## rhombohedral CeC3O6H3 (R3m, rhombohedral), point defect Vac_{C}^{0}, 26 atoms per supercell
DFT-PBEsol results
mean outward NN displacement Δr around the defect: -0.326 Å
maximum host-atom displacement: 1.540 Å